First-principles data

| Crystal | Space group | Case | Theory | Result |
|---|---|---|---|---|
| SrCuSb(11-20) slab | P6<sub>3</sub>/mmc | d<sub>slab</sub> = 6.7 Å | HSE06 | calculated band gap 0.98 eV |
| Ga<sub>4</sub>AlAsP<sub>4</sub> | Imm2 | - | r²SCAN | volume 20.8 Å^3/atom |
| Ag<sub>4</sub>Cu<sub>3</sub>Al | R3m | Ag-site Pd (PdAg) (site 1 of 4), 1 out of 16 | r2SCAN+SOC | D(E) averaged from about 0.4 eV below to about 0.4 eV above E<sub>F</sub> 0.267 states/eV per atom |
| LiSnBr<sub>3</sub> | - | atomically thin sheet | HSE06 | CBM depth below vacuum 3.38 eV |